Calculated properties

crystal, system, method, remark, result
"lone Al adatom on a suspended 1H-MoS₂ sheet, one layer thick, with a 21.8° tilt boundary of pentagons and heptagons with S-S bonds", at its most stable site, r2SCAN+rVV10, -, atom-to-midplane distance of the sheet 0.01 Å; net atomic charge of Al from Bader analysis 2.16 e; nearest-neighbour Al–S distance 2.26 Å; nearest-neighbour Al–Mo distance 2.67 Å
one Bi atom on free-standing graphene with a V_1 defect (single C vacancy), at the site where it adsorbs, r2SCAN+rVV10, this method missed its lab check, atom-to-midplane distance of the sheet 1.75 Å